In4N3Br2Cl (Cm) by PBEsol (remark: doubtful: the cell and its end members may not have kept one structure) → enthalpy of mixing ΔH_mix from the Cm end members In4N3Cl3 and In4N3Br3 -0.301 meV per atom